Task: estimate the DFT (r2SCAN) result for ZrTa2C2 [#166].
Answer: bulk modulus 252 GPa

Task: estimate the DFT (r2SCAN) result for the Ta3Ga2C2 (01-12) surface [#164].
Answer: work function Φ 3.92 eV

Q: What does DFT (r2SCAN) give for YAG (YAG) [#230]?
A: The calculated density is 4.55 g/cm^3, the E_hull (compound itself excluded from the hull) is -22 meV per atom and the cohesive energy is 6.80 eV per atom.
When it is measured, the density is 4.56 g/cm³ (garnet, cubic).

Q: What does r2SCAN+U+rVV10 give for Ni(HNO3)(NO3)2 [#1]?
A: The shear modulus is 14 GPa and the Young's modulus of elasticity is 36 GPa.

Task: estimate the DFT (r2SCAN) result for Pt2AlO6 [#136] (remark: the magnetic order is undecided).
Answer: max. atomic moment 0.11 μ_B, magnetization 0.09 T, absolute DOS spin polarization at EF 5 % and ferromagnetic stabilization energy relative to the lowest competing magnetic order 2.7 meV per magnetic atom

Q: What does the study of doping limits (r2SCAN, against HSE06's band edges) give for zinc tin nitride (ZnSnN2) [#115]?
A: The EF − EV at the p-type doping limit is 0.83 eV and the n-type doping limit below the conduction band minimum is -1.16 eV.

Task: estimate the r2SCAN+rVV10 result for the K2BaSiTe4 (321) surface [#121].
Answer: surface formation energy 0.41 J/m2

Task: estimate the r2SCAN+rVV10 result for NbMoO4 [P21].
Answer: calculated density 6.17 g/cm^3, E_hull (compound itself excluded from the hull) 31 meV per atom and cohesive energy 6.52 eV per atom

Q: What does DFT (r2SCAN) give for strontium thioaluminate (SrAl2S4) [#97]?
A: The total magnetic moment per atom is 0.00 Bohr magnetons per atom.

Q: What does DFT (r2SCAN) give for the (10-1) surface of NaSr3SbO6 [C2/c]?
A: The surface formation energy is 0.85 J/m2.

Task: estimate the r2SCAN+rVV10 result for SbAsO3 [#9].
Answer: E_form -1.37 eV per atom

Q: What does DFT (r2SCAN) give for the Pt2SnSb (103) surface [#59]?
A: The surface formation energy is 0.87 J/m2.

Task: estimate the HSEsol result for lithium pertechnetate (LiTcO4) [#216].
Answer: computed VBM–CBM gap 5.31 eV

Q: What does DFT (r2SCAN) give for LaYTeO6 [#19]?
A: The weighted surface energy of the Wulff shape is 1.14 J/m2, the fraction of the Wulff shape covered by the predominant {hkl} family is 30 %, the flatness of the crystal's equilibrium form is 1.04, the elongation of the Wulff shape is 1.01, the equilibrium morphology sphericity is 0.95 and the formation energy of a 5-nanometer particle is -2.643 eV per atom.

Q: What does DFT (r2SCAN) give for K2Li4SrGe8Si16P24 [#83]?
A: The bulk modulus is 31 GPa.

Q: What does r2SCAN+rVV10 give for potassium stannate (K2SnO3) [#62]?
A: The total magnetic moment per atom is 0.00 Bohr magnetons per atom.